AgMg2InSe4 in #121, neutral In vacancy (V_In), indium-rich environment
functional: r²SCAN+rVV10
unrelaxed formation energy: 5.24 eV
change of net moment: 1 μB

SrTiN2 in #129, N-site C (C_N), 2a position with (x, y, z) = (0.75, 0.25, 0)
functional: DFT-HSE06
remark: further charges may be stable
transition level above valence band (+3/-1): 0.65 eV
transition level below conduction band (+3/-1): 1.30 eV

Na8GeAs4 in Fd-3m, O on As's site
functional: r²SCAN with HSE06 band edges
transition level above valence band (+1/0): 0.69 eV
transition level below conduction band (+1/0): 0.02 eV

BaAg2MgV2O8 in P-3, (0001) surface, ending in half a plane of Ba over O, from the bulk band edges
functional: DFT-HSE06
ionization potential: 5.9 eV

niningerite (magnesium sulphide), Mg vacancy (V_Mg), at the chemical potential limit most favorable to the defect
functional: r²SCAN with HSE06 band edges
formation energy with Fermi level in mid gap: 0.30 eV

Tl2ZrSeS2 in P21/m
functional: r²SCAN+rVV10
volume: 26 Å³/atom

LaBi3Mn4O12 in #6, (100) face, 2 O termination above O
functional: DFT-r2SCAN
work function: 4.5 eV

zinc-blende InP in F-43m, Mg on In's site next to Si on In's site
functional: DFT-HSE06
binding energy (positive if they attract) (Mg_In(-1) + Si_In(+1) → Mg_In–Si_In(0)): 0.32 eV